LDA gives TiNbRu (#107) a density of states within about 0.2 eV of the Fermi level of 0.423 states/eV per atom and a mean Fermi velocity of 5.609 10⁵ m/s. HSE06 gives In6P4SbAs (Cm) a calculated band gap of 0.4 eV. r²SCAN predicts that AgMgCuS$_{2}$ (#49) (at a pressure of 1.5 GPa) has a volume of 19 Å³ per atom. LDA gives L10 AuPd a calculated band gap of 0.0 eV. HISS+SOC predicts that Zr$_{2}$CO (#166) (uniaxial strain ε = +1% along [0001]) has a volume of 12 Å³ per atom. HSE06 predicts that MoRh$_{2}$Si (#123) has a density of states within about 0.4 eV of the Fermi level of 0.438 states/eV per atom and a highest zone-centre vibration of the computed cell of 401.7 cm⁻¹. r²SCAN predicts that ordered In$_{0.25}$Al$_{0.75}$Sb$_{0.5}$As$_{0.5}$ (#8) (+0.8% equibiaxial strain in (010)) has a lowest optical phonon at the zone centre (negative if imaginary) of 43.46 cm⁻¹. r²SCAN gives wurtzite CdS (#186) (uniaxial strain ε = +2% along [11$\bar{2}$0]) an energy relative to the unstrained cell of 1.375 meV/atom and a uniaxial stress, positive in tension of 0.935 GPa. r2SCAN+rVV10 predicts that SrNiSn$_{2}$Si (#107) has a formation energy of -0.4 eV per atom. MS2 predicts that Sc$_{3}$TlIn$_{2}$Te$_{6}$ (#12) (remark: doubtful: it includes the strain energy of another functional's geometry) has a formation energy of -0.9 eV per atom. RPA@r2SCAN gives Ti$_{2}$TaVC$_{4}$ (#10) (remark: doubtful: it includes the strain energy of another functional's geometry) a formation energy of -0.8 eV per atom. LDA gives WNb$_{2}$C$_{3}$ (#38) (remark: doubtful: it includes the strain energy of another functional's geometry) a formation energy of -0.2 eV per atom.